Computed values

| Crystal | Symmetry | Case | Theory | Remark | Result |
|---|---|---|---|---|---|
| trigonal ditantalum nitride | P-3m1 | Ti randomly substituted for Ta, 12.1 defects per 100 lattice sites, i.e. 18% of the Ta sublattice | GGA-PBEsol | - | atomic RMSD from ideal lattice sites 0.03 angstrom; largest principal strain against the perfect crystal at equal volume (in any cell, uncertain by up to 2 points) 0.5 % |
| cubic hafnium nitride | Fm-3m | Si randomly substituted for Hf, 12.0 defects per 100 lattice sites, i.e. 24% of the Hf sublattice | GGA-PBEsol | the lattice partly rebuilt itself on relaxing; not fully relaxed | atomic RMSD from ideal lattice sites 0.34 angstrom; largest principal strain against the perfect crystal at equal volume (in any cell, uncertain by up to 2 points) 0.9 % |
| CoSi2 | Fm-3m | randomly placed Co vacancies, 12.1 per 100 lattice sites, or 36% of the Co sites | GGA-PBEsol | - | atomic RMSD from ideal lattice sites 0.12 angstrom; largest principal strain against the perfect crystal at equal volume (in any cell, uncertain by up to 2 points) 0.5 % |
| tetragonal dimolybdenum nitride | I41/amd | random distribution of molybdenum vacancies, 3.1 defects per 100 lattice sites, i.e. 5% of the Mo sublattice | GGA-PBEsol | the perfect host distorts too; even the perfect host changes shape in PBEsol, so it may not keep this structure | atomic RMSD from ideal lattice sites 0.09 angstrom; largest principal strain against the perfect crystal at equal volume (in any cell, uncertain by up to 2 points) 1.7 % |
| cubic copper | Fm-3m | H atoms dispersed at random in the lattice interstices, c = 12.0/100 per lattice site | GGA-PBEsol | - | atomic RMSD from ideal lattice sites 0.04 angstrom; largest principal strain against the perfect crystal at equal volume (in any cell, uncertain by up to 2 points) 0.5 %; average number of Cu neighbors per interstitial atom 6 |
| cubic CaAl2 | Fd-3m | random distribution of calcium vacancies, 5.9 defects per 100 lattice sites, i.e. 18% of the Ca sublattice | GGA-PBEsol | - | atomic RMSD from ideal lattice sites 0.07 angstrom; largest principal strain against the perfect crystal at equal volume (in any cell, uncertain by up to 2 points) 0.3 % |
| cubic ScAl2 | Fd-3m | Al randomly substituted for Sc, 5.9 defects per 100 lattice sites, i.e. 18% of the Sc sublattice | GGA-PBEsol | - | atomic RMSD from ideal lattice sites 0.05 angstrom; largest principal strain against the perfect crystal at equal volume (in any cell, uncertain by up to 2 points) 0.3 % |
| cubic nickel disilicide | Fm-3m | random distribution of silicon vacancies, 2.9 defects per 100 lattice sites, i.e. 4% of the Si sublattice | GGA-PBEsol | - | atomic RMSD from ideal lattice sites 0.06 angstrom; largest principal strain against the perfect crystal at equal volume (in any cell, uncertain by up to 2 points) 0.4 % |